First-principles data

HSE06 hybrid DFT predicts that Sr₂AuSb (space group #123) (remark: doubtful: it includes the strain energy of another functional's geometry) has a relative total energy (Fm3̄m phase taken as zero) of 83.04 meV per atom.